| Formula | Symmetry | Case | Method | Remark | Result | experiment |
|---|---|---|---|---|---|---|
| CuPt-ordered Ga₂PAs | - | +3% uniaxial deformation along [0001], cell otherwise fixed | DFT-PBE | without LO-TO splitting | ω_max(Γ) 316 cm-1 | - |
| iron distannide | Fmmm | +2% uniaxial deformation along [001], cell otherwise fixed | DFT-PBE | - | calculated band gap E_g 0.0 eV | - |
| 6H-ZnS | P63mc | started as P63mc (form 1) | DFT-PBEsol | - | lattice parameter a 3.787 Å; lattice parameter c 18.59 Å; ρ 4.205 g cm⁻³; mean nearest-neighbour distance 2.320 Å; shortest Zn–X distance (X any atom) 2.319 Å | a = 3.82, c = 18.72 Å (6H), density = 4.099 g/cm³ (6H) |
| YAu₂P₂ | I4/mmm | in the YNi₂P₂ lattice | DFT-PBE | - | mean nearest-neighbour distance 2.316 Å; ⟨d_NN⟩ (Au site, 4-fold coordination) 2.376 Å | - |
| SnGeSb2Te5 | R3m | -3.6% biaxial strain in the (0001) plane | r2SCAN+rVV10 | - | average volume per atom 31 Å³/atom | - |
| GaAlAs2 | P3m1 | at 1 GPa | PBE+D3(BJ) | - | harmonic average of the effective mass of holes over crystal directions 0.180 m_0 | - |
| RuRhAl2 | P2/m | P2/m order | DFT-r2SCAN | - | enthalpy of formation -1.0 eV/atom | - |
| NbW | Cmmm | under uniaxial strain of +0.75% in the [010] direction | DFT-r2SCAN | - | near-Fermi-level density of states (DOS, window half-width ≈ 0.2 eV) 0.644 states/eV per atom; Fermi velocity averaged over the Fermi surface 7.284 10⁵ m/s; E(ε) − E(0) 0.363 meV atom⁻¹; tension-positive uniaxial stress 0.861 GPa | - |